ZnSe, neutral point defect H_i, 32-atom cell, Zn-rich
functional: RPBE
remark: doubtful: it includes the strain energy of another functional's geometry
defect formation energy: 2.84 eV

Sc2Te3 (space group R-3m, No. 166), isolated sheet, 3 layers
functional: r2SCAN+rVV10
calculated E_gap: 0.54 eV

AlB3N4 (space group Amm2, No. 38)
functional: DFT (PBE)
ΔEf: -0.90 eV per atom

YScN2 (space group P4/mmm, No. 123), (110) facet, 4.7 Å film
functional: hybrid DFT (HSE06)
EA: 1.93 eV

Y4Sc2AlInN8 (space group Pm)
functional: DFT (PBE)
remark: doubtful
me*: 0.32 m0

ScTlSe2 (space group R-3m, No. 166), (11-20) facet, 7.8 Å film
functional: DFT (PBEsol)
E_vac − E_VBM: 4.80 eV

SnS2, neutral Sn-on-S antisite in a sheet, 36-atom cell
functional: hybrid DFT (HSE06)
remark: doubtful
calculated largest eigenvalue gap in the neighborhood of the Fermi level: 0.795 eV

BSbO4 (space group I-4, No. 82), neutral point defect Va_Sb, 24-atom cell
functional: hybrid DFT (HSE06)
remark: doubtful
calculated largest eigenvalue gap in the neighborhood of the Fermi level: 1.373 eV